DFT results

crystal & symmetry & case & theory & remark & highest phonon wavenumber at q = 0 (without LO–TO splitting) [1/cm] \\
\hline
GaAl4AsSb4 & R3m & -3% biaxial strain in the (0001) plane & PET-MAD-S 1.6 (machine-learned potential) & without LO-TO splitting & 364 \\